Computed values

Cd$_{6}$SSe$_{2}$Te$_{3}$ (space group Cm), -0.75% biaxial strain in the (001) plane | HSE06@PBE | calculated band gap 0.94 eV
WMoS$_{3}$Se (space group Cm), +6.75% shear strain between [001] and [010] | PBE+D3(BJ) | calculated band gap 0.84 eV